First-principles data

[PBEsol] MgSnS2 in #129: hole effective mass (harmonic mean over directions) = 0.268 m0, optical transition energy (median) = 3.266 eV
[r2SCAN+D3(BJ)] 1T-HfSe2 in P-3m1, +3% uniaxial strain along [1-100]: hole effective mass (harmonic mean over directions) = 0.557 m0, E(ε) − E(0) = 8.056 meV per atom, stress along the uniaxial loading direction (positive for tension) = 3.453 GPa
[revTPSS] AlB2N3 in #12, 0.5 GPa (remark: doubtful): hole effective mass (harmonic mean over directions) = 1.011 m0
[rVV10] C2H8N4O3 in #14 (remark: doubtful): hole effective mass (harmonic mean over directions) = 4.751 m0
[PBEsol] ordered Cs0.25Rb0.75GdTe2 in #166: hole effective mass (harmonic mean over directions) = 0.295 m0, Hill-averaged shear modulus GH = 16.40 GPa, VRH Young's modulus = 41.32 GPa, elastic stiffness constant C11 = 51.03 GPa, elastic stiffness constant C12 = 14.47 GPa, elastic stiffness constant C13 = 19.27 GPa
[rev-vdW-DF2] Mg2CdCl6 in C2/m: hole effective mass (harmonic mean over directions) = 2.524 m0
[r2SCAN] InGa4P2As3 in Imm2: hole effective mass (harmonic mean over directions) = 0.160 m0
[r2SCAN+SOC] ordered Ga0.5Al0.5As in #156: hole effective mass (harmonic mean over directions) = 0.208 m0
[HSE06+D3] GeCl3F3Si in C2/m (remark: doubtful): hole effective mass (harmonic mean over directions) = 2.167 m0
[PBEsol] Cs2PdF3Br in Amm2 (remark: doubtful): hole effective mass (harmonic mean over directions) = 3.547 m0
[r2SCAN] Ca4Bi2O in #139, uniaxial [100] strain of +1%: hole effective mass (harmonic mean over directions) = 0.227 m0, E(ε) − E(0) = 0.662 meV per atom, stress along the uniaxial loading direction (positive for tension) = 0.890 GPa
[PBEsol] TiWO5 in #8: hole effective mass (harmonic mean over directions) = 2.227 m0